Calculated properties

Q: What does LDA give for CaRe<sub>2</sub>PAs (P3m1) (at 4 GPa)?
A: The electronic DOS in a window of about ±0.2 eV centered on the Fermi energy is 0.500 states/eV per atom.

Q: What does LDA give for FeZnO<sub>2</sub> (P-6m2) (remark: not the ground state)?
A: The electronic DOS in a window of about ±0.2 eV centered on the Fermi energy is 0.687 states/eV per atom, the mean Fermi speed is 1.806 10⁵ m/s, the degree of spin polarisation around E<sub>F</sub> is -87.34 % and the max. atomic spin moment m<sub>s</sub> is 3.431 μ_B.